formula & system & functional & remark & quadrupole coupling C_Q of ⁷¹Ga [MHz] \\
\hline
amorphous In-Ga-Zn oxide (In:Ga:Zn = 2:3:1) & Ga atom (bonded to 4 O; 3.15 Å from the defect) at an O vacancy with one H 4.2 Å away (charge -1; as H on metal; the missing O was bonded to 2 In and 2 Ga; the metals nearest to the vacant site are In at 1.6 Å, Zn at 1.8 Å, Ga at 1.9 Å, Ga at 3.1 Å and Ga at 3.6 Å) & HSE06 on r²SCAN geometries & such values missed their lab check; a learned potential made the glass; it may ionize in a larger cell; metals trap two of the electrons, and in HSE06 such forms are almost never as stable as charge +1 & -23.4 \\